Simulation summary

methyl-functionalized amorphous SiO2 (model of SiOCH) with 2.8 Si-CH3/nm² and 1.4 OH/nm², reaction PhCOOH → C7H5O2* + H* (by O-H scission, opening one of the surface's Si-O bonds; PhCOOH = benzoic acid), 1.45 nm² slab cell, gas phase at 10 Pa; transition-state theory on HSE06-D3(BJ)//r²SCAN+rVV10 (remark: r2SCAN+rVV10 missed its lab check on sticking probabilities; one patch of a glass that a learned potential made; the slab may have a lower form; with estimated vibrations); log10 of the rate constant from the adsorbed state in s⁻¹ at 250 °C: -4.5